First-principles data

compound	space group	method	remark	result
In3VNb2Hf6	Cmmm	PET-OMat-S (machine-learned potential)	-	VRH shear modulus G 40.65 GPa; polycrystalline Young's modulus (Hill) 108.1 GPa; Hill-averaged Poisson ratio 0.330; longitudinal sound speed in the polycrystalline material 3.818 km/s; polycrystalline shear wave velocity 1.923 km/s; elastic-constant Debye temperature TD 233.4 K
HgCdTeSe	Cm	PET-MAD-S 1.6 (machine-learned potential)	-	VRH shear modulus G 13.26 GPa; polycrystalline Young's modulus (Hill) 36.02 GPa; Hill-averaged Poisson ratio 0.358; longitudinal sound speed in the polycrystalline material 2.992 km/s; polycrystalline shear wave velocity 1.407 km/s; elastic-constant Debye temperature TD 148.2 K
Ni2PtFe3	Cmmm	EAM (force field)	-	VRH shear modulus G 45.38 GPa; polycrystalline Young's modulus (Hill) 124.3 GPa; Hill-averaged Poisson ratio 0.370; longitudinal sound speed in the polycrystalline material 4.372 km/s; polycrystalline shear wave velocity 1.986 km/s; elastic-constant Debye temperature TD 294.9 K
AlGaAsSb	Pmc21	PET-MAD-S 1.6+D3(BJ) (machine-learned potential)	-	VRH shear modulus G 34.91 GPa; polycrystalline Young's modulus (Hill) 87.78 GPa; Hill-averaged Poisson ratio 0.257; calculated Vickers hardness (empirical relation) 5.271 GPa; longitudinal sound speed in the polycrystalline material 4.731 km/s; polycrystalline shear wave velocity 2.705 km/s
Cu2AgBa2	R-3m	PET-MAD-S 1.6 (machine-learned potential)	-	VRH shear modulus G 6.64 GPa; polycrystalline Young's modulus (Hill) 17.85 GPa; C11 51.08 GPa; C12 32.61 GPa; C13 1.05 GPa; C33 25.35 GPa
BeCu2Cl4	I-42m	GFN1-xTB (tight binding)	-	VRH shear modulus G 10.03 GPa; polycrystalline Young's modulus (Hill) 27.41 GPa; C11 40.85 GPa; C12 27.18 GPa; C13 31.76 GPa
ThSrCl6	R-3	DFT-PBEsol	-	VRH shear modulus G 5.67 GPa; polycrystalline Young's modulus (Hill) 13.86 GPa; C11 13.87 GPa; C12 2.14 GPa; C13 7.14 GPa
Au4Ca4As3P	Cm	PET-OMat-S+D3(BJ) (machine-learned potential)	-	VRH shear modulus G 35.28 GPa; polycrystalline Young's modulus (Hill) 90.30 GPa; maximum phonon frequency at Γ (simulation cell) 288.3 cm^-1; CaAuAs–CaAuP mixing energy (P63mc endmembers as reference) 4.241 meV/atom; Hill-averaged Poisson ratio 0.280; longitudinal sound speed in the polycrystalline material 3.833 km/s
Ga3InP2As2	P-4m2	PET-OMAD-S (machine-learned potential)	-	VRH shear modulus G 34.28 GPa; polycrystalline Young's modulus (Hill) 87.89 GPa; C11 119.8 GPa; C12 29.77 GPa; C13 52.03 GPa; C33 97.43 GPa
Zn2PdMg3	P4/mmm	PET-MAD-S 1.6 (machine-learned potential)	-	VRH shear modulus G 30.58 GPa; polycrystalline Young's modulus (Hill) 78.76 GPa; C11 77.29 GPa; C12 59.03 GPa; C13 51.82 GPa; C33 77.49 GPa
PbSn3Cs4Sb4	P3m1	PET-MAD-S 1.6 (machine-learned potential)	-	VRH shear modulus G 10.62 GPa; polycrystalline Young's modulus (Hill) 27.15 GPa; C11 38.30 GPa; C12 10.47 GPa; C13 15.26 GPa; C33 26.50 GPa
Al2MgGeN4	I-42m	DFT-PBEsol	-	VRH shear modulus G 99.38 GPa; polycrystalline Young's modulus (Hill) 251.8 GPa; C11 263.0 GPa; C12 129.6 GPa; C13 150.0 GPa
In7P2As4Sb	R3m	DFT-PBEsol	-	VRH shear modulus G 25.70 GPa; polycrystalline Young's modulus (Hill) 66.84 GPa; C11 94.57 GPa; C12 39.41 GPa; C13 32.54 GPa; C33 103.4 GPa
RhSi2	Fm-3m	PET-OMat-S (machine-learned potential)	-	VRH shear modulus G 14.10 GPa; polycrystalline Young's modulus (Hill) 41.07 GPa; C11 171.7 GPa; C12 150.8 GPa; C44 17.22 GPa; Hill-averaged Poisson ratio 0.457
Ca4BiSe2I	I4/mmm	DFT-PBEsol	-	VRH shear modulus G 25.33 GPa; polycrystalline Young's modulus (Hill) 62.68 GPa; C11 96.22 GPa; C12 13.92 GPa; C13 13.68 GPa
MgCr4	I4/m	MACE-MPA-0 (machine-learned potential)	-	VRH shear modulus G 60.28 GPa; polycrystalline Young's modulus (Hill) 155.9 GPa; C11 195.9 GPa; C12 81.55 GPa; C13 78.94 GPa; C33 270.1 GPa
In2SbTe	P4/mmm	PET-OMAD-S (machine-learned potential)	-	VRH shear modulus G 21.46 GPa; polycrystalline Young's modulus (Hill) 56.17 GPa; C11 72.66 GPa; C12 52.36 GPa; C13 21.06 GPa; C33 106.7 GPa
Ni2Si3	P63/mmc	PET-OMAD-S (machine-learned potential)	-	VRH shear modulus G 72.18 GPa; polycrystalline Young's modulus (Hill) 188.5 GPa; C11 244.1 GPa; C12 148.4 GPa; C13 89.50 GPa; C33 314.2 GPa
Nb5HfN6	P-6m2	MACE-MPA-0 (machine-learned potential)	-	VRH shear modulus G 180.8 GPa; polycrystalline Young's modulus (Hill) 461.4 GPa; C11 581.7 GPa; C12 191.9 GPa; C13 243.9 GPa; C33 565.3 GPa
NbAu3SeS2Te	Cm	PET-OMat-S+D3(BJ) (machine-learned potential)	-	VRH shear modulus G 18.75 GPa; polycrystalline Young's modulus (Hill) 47.80 GPa; maximum phonon frequency at Γ (simulation cell) 360.5 cm^-1; Au3NbSe3Te–Au3NbS3Te mixing energy (R3m endmembers as reference) -0.959 meV/atom; Hill-averaged Poisson ratio 0.275; longitudinal sound speed in the polycrystalline material 2.838 km/s
ZnAuCa4	P4/mmm	PET-OMat-S (machine-learned potential)	-	VRH shear modulus G 15.10 GPa; polycrystalline Young's modulus (Hill) 38.15 GPa; C11 49.24 GPa; C12 15.56 GPa; C13 18.25 GPa; C33 39.63 GPa
AlGa3P3As	Pm	PET-OMAD-S (machine-learned potential)	-	VRH shear modulus G 41.22 GPa; polycrystalline Young's modulus (Hill) 104.7 GPa; Hill-averaged Poisson ratio 0.269; calculated Vickers hardness (empirical relation) 6.224 GPa; longitudinal sound speed in the polycrystalline material 5.691 km/s; polycrystalline shear wave velocity 3.198 km/s
NiCoGeSi3	R3m	SevenNet-l3i5 (machine-learned potential)	-	VRH shear modulus G 31.98 GPa; polycrystalline Young's modulus (Hill) 89.97 GPa; C11 211.8 GPa; C12 142.9 GPa; C13 133.1 GPa; C33 203.7 GPa
half-Heusler CuMgSb	-	PET-OMAD-S (machine-learned potential)	-	VRH shear modulus G 36.74 GPa; polycrystalline Young's modulus (Hill) 93.47 GPa; C11 104.9 GPa; C12 50.00 GPa; C44 44.66 GPa; maximum phonon frequency at Γ (simulation cell) 235.0 cm^-1
In2SbP	Cm	PET-MAD-S 1.6 (machine-learned potential)	-	VRH shear modulus G 24.37 GPa; polycrystalline Young's modulus (Hill) 63.26 GPa; maximum phonon frequency at Γ (simulation cell) 299.1 cm^-1; InSb–InP mixing energy (P63mc endmembers as reference) 55.05 meV/atom; Hill-averaged Poisson ratio 0.298; calculated Vickers hardness (empirical relation) 3.680 GPa
La2MgSiO6	R-3	MACE-MPA-0 (machine-learned potential)	-	VRH shear modulus G 87.88 GPa; polycrystalline Young's modulus (Hill) 224.9 GPa; C11 283.2 GPa; C12 124.4 GPa; C13 96.73 GPa; C33 328.1 GPa
Cd4Hg2SeTe5	P3m1	DFT-PBEsol	-	VRH shear modulus G 13.71 GPa; polycrystalline Young's modulus (Hill) 37.13 GPa; C11 64.97 GPa; C12 33.75 GPa; C13 29.10 GPa; C33 68.36 GPa
BiTiLaO6	P312	MACE-MPA-0 (machine-learned potential)	-	VRH shear modulus G 42.99 GPa; polycrystalline Young's modulus (Hill) 115.5 GPa; C11 211.9 GPa; C12 117.9 GPa; C13 87.40 GPa; C33 139.8 GPa
Ag7Co	Fmmm	MACE-MPA-0 (machine-learned potential)	-	VRH shear modulus G 29.09 GPa; polycrystalline Young's modulus (Hill) 78.69 GPa; Hill-averaged Poisson ratio 0.353; longitudinal sound speed in the polycrystalline material 3.608 km/s; polycrystalline shear wave velocity 1.721 km/s; elastic-constant Debye temperature TD 223.2 K
AuRb3CsICl2	Pm	DFT-PBEsol	-	VRH shear modulus G 6.19 GPa; polycrystalline Young's modulus (Hill) 16.02 GPa; Hill-averaged Poisson ratio 0.294; longitudinal sound speed in the polycrystalline material 2.320 km/s; polycrystalline shear wave velocity 1.252 km/s
Al3Rh2Mn	P4/mmm	hybrid DFT (HSE06)	doubtful	VRH shear modulus G 95.19 GPa; polycrystalline Young's modulus (Hill) 233.6 GPa; C11 286.3 GPa; C12 68.16 GPa; C13 100.6 GPa; C33 187.2 GPa
Sr2AuP	Fm-3m	PET-OMat-S (machine-learned potential)	-	VRH shear modulus G 22.58 GPa; polycrystalline Young's modulus (Hill) 57.71 GPa; C11 95.57 GPa; C12 17.15 GPa; C44 15.34 GPa; Hill-averaged Poisson ratio 0.278